First-principles data

- Fe$_{16}$CdGe$_7$O$_{32}$ (Cm): r²SCAN+U largest atomic moment 3.91 μB, magnetisation 0.00 T, lead of parallel spins over the best other order -37 meV per magnetic atom
- Zr4Si5Se (Cmcm): r2SCAN energy above competing phases 12 meV/atom, states at Fermi level 0.28 per eV per atom